When monoclinic ordered Ge0.25Si0.75O2 (C2) (-2% uniaxial strain along [001]) is calculated with DFT (PBEsol), the longest O–neighbour distance in the first coordination sphere is 1.743 Å and the avg. transverse strain εT is -0.097 %.
We ran DFT (PBE) on orthorhombic ordered Ta0.5Nb0.5VO5 (Amm2) and found that its longest O–neighbour distance in the first coordination sphere is 1.953 Å.
When orthorhombic ordered Mg0.25Zn0.75O (Amm2) (-1.2% uniaxial strain along [010]) is calculated with DFT (PBEsol), the longest O–neighbour distance in the first coordination sphere is 1.983 Å and the avg. transverse strain εT is 0.433 %.
We ran r2SCAN meta-GGA on Ba3Ti2SnO9 (Cmm2) and found that its longest O–neighbour distance in the first coordination sphere is 2.075 Å.
When triclinic Cs2Li2SiO4 (P-1) (-2.4% biaxial strain in the (100) plane) is calculated with DFT (PBE), the longest O–neighbour distance in the first coordination sphere is 1.687 Å and the (100) out-of-plane strain is 1.556 %.
When orthorhombic ordered Mg0.5Zn0.5O (Pmma) (+1% biaxial strain in the (100) plane) is calculated with PBE+D3(BJ), the longest O–neighbour distance in the first coordination sphere is 2.140 Å and the (100) out-of-plane strain is -0.890 %.
We ran DFT (PBE) on orthorhombic SiO2 (P212121) and found that its longest O–neighbour distance in the first coordination sphere is 1.626 Å.
We ran r2SCAN meta-GGA on monoclinic YNbO4 (P21) (-1% biaxial strain in the (001) plane) and found that its longest O–neighbour distance in the first coordination sphere is 2.410 Å and its (001) out-of-plane strain is 0.817 %.
We ran DFT (PBEsol) on monoclinic La5YO9 (Cm) (-1.2% biaxial strain in the (010) plane) and found that its longest O–neighbour distance in the first coordination sphere is 3.159 Å and its (010) out-of-plane strain is 1.210 %.
When orthorhombic ordered Sn0.5Si0.5O2 (C2221) (+2% biaxial strain in the (001) plane) is calculated with DFT (PBEsol), the longest O–neighbour distance in the first coordination sphere is 1.645 Å and the (001) out-of-plane strain is -0.622 %.
We ran DFT (PBE) on orthorhombic Cr3SiO8 (Pmmm) (+1.6% uniaxial strain along [001]) and found that its longest O–neighbour distance in the first coordination sphere is 2.016 Å and its avg. transverse strain εT is -0.170 %.
We ran r2SCAN meta-GGA on InP3O9 (Cc) (-1.5% biaxial strain in the (001) plane) and found that its longest O–neighbour distance in the first coordination sphere is 1.593 Å and its (001) out-of-plane strain is 1.078 %.
We ran DFT-LDA on monoclinic ordered Ba0.5Sr0.5TeO3 (Pm) (+1% biaxial strain in the (001) plane) and found that its longest O–neighbour distance in the first coordination sphere is 1.915 Å and its (001) out-of-plane strain is -0.743 %.
We ran DFT (PBEsol) on orthorhombic ordered W0.75Mo0.25O3 (Pmm2) (+1.5% biaxial strain in the (100) plane) and found that its longest O–neighbour distance in the first coordination sphere is 1.906 Å and its (100) out-of-plane strain is -1.217 %.
When orthorhombic Ta2O5 (Cmmm) (+0.8% uniaxial strain along [010]) is calculated with DFT (PBEsol), the longest O–neighbour distance in the first coordination sphere is 2.209 Å and the avg. transverse strain εT is -0.228 %.
We ran DFT (PBE) on Th2S3-type Ti2O3 (Pnma) and found that its longest O–neighbour distance in the first coordination sphere is 2.182 Å.
We ran DFT (PBEsol) on orthorhombic ordered Ge0.5Si0.5O2 (Cmmm) (+2% biaxial strain in the (001) plane) and found that its longest O–neighbour distance in the first coordination sphere is 1.977 Å and its (001) out-of-plane strain is -1.066 %.
When monoclinic HfSn3O8 (Pm) (-1.6% uniaxial strain along [100]) is calculated with DFT (PBE), the longest O–neighbour distance in the first coordination sphere is 2.159 Å and the avg. transverse strain εT is 0.040 %.
When monoclinic CdCu3O4 (Pm) (at 10 GPa) is calculated with DFT (PBEsol), the longest O–neighbour distance in the first coordination sphere is 2.161 Å and the ΔV/V0 is -6.945 %.
We ran DFT-LDA on monoclinic CdZn5O6 (Cm) (+1.2% biaxial strain in the (100) plane) and found that its longest O–neighbour distance in the first coordination sphere is 2.160 Å and its (100) out-of-plane strain is -1.160 %.
We ran DFT (PBE) on monoclinic BaBiO3 (C2/m) (+3% biaxial strain in the (100) plane) and found that its longest O–neighbour distance in the first coordination sphere is 2.390 Å and its (100) out-of-plane strain is -1.834 %.
When monoclinic InCu7O4 (C2/m) (-2% biaxial strain in the (100) plane) is calculated with DFT (PBEsol), the longest O–neighbour distance in the first coordination sphere is 1.853 Å and the (100) out-of-plane strain is 3.570 %.
We ran DFT (PBE) on InGaO3 (R32) (-2.25% biaxial strain in the (10-10) plane) (remark: doubtful) and found that its longest O–neighbour distance in the first coordination sphere is 2.116 Å.
When monoclinic HfO2 (P21/c) (-3% biaxial strain in the (010) plane) is calculated with DFT (PBE), the longest O–neighbour distance in the first coordination sphere is 2.239 Å and the (010) out-of-plane strain is 2.264 %.
We ran DFT (PBEsol) on orthorhombic ScTaO4 (Cmc21) (at 12 GPa) and found that its longest O–neighbour distance in the first coordination sphere is 2.156 Å and its ΔV/V0 is -9.514 %.
We ran r2SCAN meta-GGA on orthorhombic IrMoO5 (Pmma) (+1.2% shear strain between [001] and [010]) and found that its longest O–neighbour distance in the first coordination sphere is 2.336 Å.
When TiSiN2O (Cc) (at 8 GPa) is calculated with r2SCAN meta-GGA, the longest O–neighbour distance in the first coordination sphere is 1.813 Å and the ΔV/V0 is -10.95 %.
When paraelectric CsH2PO4 (-0.75% biaxial strain in the (001) plane) is calculated with DFT (PBE), the longest O–neighbour distance in the first coordination sphere is 1.517 Å and the (001) out-of-plane strain is 0.657 %.
When monoclinic ordered Ge0.75Si0.25O2 (C2) (+2% uniaxial strain along [100]) is calculated with DFT (PBE), the longest O–neighbour distance in the first coordination sphere is 1.770 Å and the avg. transverse strain εT is -0.423 %.
We ran DFT (PBEsol) on orthorhombic CuSeO4 (Cmcm) (+0.75% uniaxial strain along [100]) and found that its longest O–neighbour distance in the first coordination sphere is 1.703 Å and its avg. transverse strain εT is -0.298 %.
We ran DFT (PBEsol) on orthorhombic ZrSi2O6 (C222) (-2.4% biaxial strain in the (001) plane) and found that its longest O–neighbour distance in the first coordination sphere is 1.622 Å and its (001) out-of-plane strain is 3.042 %.
When monoclinic Li4GeCO6 (C2) (at 4 GPa) is calculated with r2SCAN meta-GGA, the longest O–neighbour distance in the first coordination sphere is 1.931 Å and the ΔV/V0 is -5.658 %.